Task: estimate the optB88-vdW//rev-vdW-DF2 result for the reaction Rh(CH3)Cl2* → RhCl2* + CH3* on Al/Rh-terminated RhAl(110) (remark: this method puts whole depositions too far uphill).
Answer: ΔE_rxn (species adsorbed separately) -0.24 eV

Task: estimate the harmonic transition-state theory on r²SCAN+rVV10//rev-vdW-DF2 result for the reaction Mo(PhEt)2* → Mo(cyclo[C(CHCH3)CHCHCHCHCH])(PhEt)* + H* on Mo(110) precovered with 4.6 H per nm² (1.75 nm² cell, PhEt: ethylbenzene) (remark: the same calculation in rev-vdW-DF2 missed its lab check on clean surfaces' barriers; may be too fast, as any rise to the separated fragments isn't counted).
Answer: log10(k_f/s⁻¹) at 200 °C 12.0, log10(k_f/s⁻¹) at 300 °C 12.2 and log10(k_f/s⁻¹) at 400 °C 12.4

Task: estimate the HSE06 on r²SCAN geometries result for an O atom (bonded to 2 In and 3 Zn; 3.04 Å from the defect) at an O vacancy holding two H (charge 0; as two H on metals; the missing O was bonded to 2 In and 1 Zn; nearest metals Zn at 1.9 Å, In at 2.0 Å, In at 2.1 Å, In at 3.1 Å and In at 3.4 Å) in amorphous In-Zn oxide (In:Zn = 1:1) (remark: such values missed their lab check; a learned potential made the glass; includes a lasting rearrangement of the glass).
Answer: ¹⁷O NMR quadrupolar coupling parameter C_Q 1.43 MHz

Task: estimate the HSE06+rVV10 on r²SCAN+rVV10 geometries result for 1H-WSe2 monolayer, free-standing, with one top-side Se point vacancy and one Ru atom (remark: the same calculation in r2SCAN+rVV10 missed its lab check).
Answer: binding energy at the most stable site, relative to the free atom (positive = bound) 4.79 eV, saddle-point energy for permeation relative to the free atom -0.69 eV, energy change from an adatom on the pristine sheet to the most stable site -2.84 eV and saddle-point energy for permeation through the sheet, relative to an adatom on the pristine sheet 1.25 eV

Task: estimate the r²SCAN+rVV10 with PBEsol's Born charges and ε∞ result for rutile TiO2 with 1 Sc for Ti and 1 interstitial H in 8 formula units (lowest arrangement found, stress-free, space group P1, the ideal rutile cell's axes a ≤ b, single domain at 0 K and fixed strain) (remark: this method missed its lab check; undoped rutile TiO2 comes out much too soft).
Answer: large-signal ε_r (E ∥ c, ±1 MV/cm) 86.9, field-induced polarization at 1 MV/cm along c (stiffer field polarity) 7.58 μC/cm2, energy-storage density W at E = 1 MV/cm (E ∥ c, stiffer polarity) 3.76 J/cm³, induced polarization P_ind at E = 1 MV/cm (along c, softer polarity) 7.63 μC/cm2 and energy storage density at 1 MV/cm in the softer direction along the c axis 3.80 J/cm³

Q: What does PBEsol give for oxygen atoms inserted at random interstitial positions in Al-Ti compound Al3Ti in I4/mmm (D0_22 phase, defect concentration 3.1 per 100 lattice sites)?
A: The typical nearest-neighbor distance d(O–O) is 4.41 Å, the typical shortest O–Ti distance for each O atom is 2.09 Å, the typical shortest O–Al distance for each O atom is 1.84 Å, the typical nearest-neighbor distance d(Ti–Ti) is 3.79 Å, the typical shortest Ti–Al distance for each Ti atom is 2.68 Å and the typical nearest-neighbor distance d(Al–Al) is 2.70 Å.

Q: What does r2SCAN give for an extra Cu atom in amorphous Ge2As3Se5 (charge 0, mean over cells) (remark: not checked against measurements; a learned potential made the glass; charge or spin leaves the guest in some cells; the guest binds to a flaw of the glass in some cells)?
A: The ΔE‡ for 10 Å migration from the lowest-energy site is 0.89 eV.

Q: What does PBE0-D3(BJ) give for gaseous BH2(vinyl)?
A: The r(B-H) between the central atom and the ligand is 1.198 Å, the r(B-C) between the central atom and the ligand is 1.534 Å, the q(B) of the central atom, IAO is 0.01 e and the net atomic charge of the central boron atom by Bader partitioning is 1.94 e.